1. HgZn5S3Te3 (P3m1), neutral Zn antisite on the Te site (site 2 of 3), calculated in a cell of 36 atoms: vdW-DF-cx (remark: doubtful: a missing or small moment may come from starting with too little spin, or none) net spin moment of the cell 0.000 μB, largest spin moment on one atom 0.000 μB
2. Sr2MnSi2O7 (P-42_1m), neutral Si antisite on the Mn site, calculated in a cell of 48 atoms: r²SCAN+rVV10 (remark: doubtful: the moment doesn't fit the electron count, so bands are partly filled on this k-mesh) net spin moment of the cell 14.08 μB, largest spin moment on one atom 4.205 μB
3. manganese selenogallate (I-4), Mn-site Cr, site fraction 1/5: r²SCAN+rVV10 net spin moment of the cell 24 μB, largest spin moment on one atom 4.422 μB
4. MgZrRhAl (F-43m), neutral Rh antisite on the Mg site, calculated in a cell of 32 atoms: PBEsol+SOC (remark: doubtful) net spin moment of the cell 0.326 μB, largest spin moment on one atom 0.114 μB, largest orbital moment on one atom, in size 0.011 μB
5. ilmenite nickel titanium oxide (R-3), Ni-site Mg, site fraction 1/8: optPBE-vdW (remark: not the ground state) net spin moment of the cell 14 μB, largest spin moment on one atom 1.519 μB
6. Cu2CdSnTe4 (I-42m), Cd-site Fe, site fraction 1/4: r²SCAN (remark: doubtful: the moment doesn't fit the electron count, so bands are partly filled on this k-mesh) net spin moment of the cell 3.852 μB, largest spin moment on one atom 3.357 μB
7. cubic BaFeO3 (Pm-3m), Cu substituting for Fe, 1 in 7: r²SCAN (remark: doubtful) net spin moment of the cell 21 μB
8. LiNbO3-type zinc tin trioxide, Sn-site Ag, site fraction 1/8: TASK net spin moment of the cell 0.999 μB, largest spin moment on one atom 0.361 μB
9. ScHf2NbO8 (C2), O-site F (4-fold site), site fraction 1/16: r²SCAN net spin moment of the cell 1 μB
10. SrMg2WN4 (Pmn2_1), neutral N monovacancy (3-fold site), calculated in a cell of 32 atoms: GGA-PBEsol net spin moment of the cell 1 μB, largest spin moment on one atom 0.164 μB
11. RbK2IrH6 (Fm-3m), Rb-site Sr, site fraction 1/4: TM (remark: doubtful) net spin moment of the cell 0.407 μB, largest spin moment on one atom 0.044 μB
12. Al2S2Se (I4_1md), neutral Al monovacancy, calculated in a cell of 40 atoms: DFT-LDA net spin moment of the cell 1.001 μB, largest spin moment on one atom 0.265 μB
13. CaMnF6 (Fm-3m), Ga substituting for Mn, 1 in 4: PBEsol+U net spin moment of the cell 10 μB, largest spin moment on one atom 2.926 μB
14. CsBaIrH6 (F-43m), neutral native Ba interstitial, calculated in a cell of 72 atoms: r²SCAN (remark: doubtful: the moment doesn't fit the electron count, so bands are partly filled on this k-mesh) net spin moment of the cell 1.054 μB, largest spin moment on one atom 0.045 μB
15. lead tetraborate (Pmn2_1), Pb-site In, site fraction 1/4: GGA-PBEsol net spin moment of the cell 1 μB, largest spin moment on one atom 0.282 μB
16. Rb2ZnGe (Cmcm), neutral Zn antisite on the Ge site, calculated in a cell of 32 atoms: PBEsol+D3(BJ) (remark: doubtful: the moment doesn't fit the electron count, so bands are partly filled on this k-mesh) net spin moment of the cell 1.214 μB, largest spin moment on one atom 0.077 μB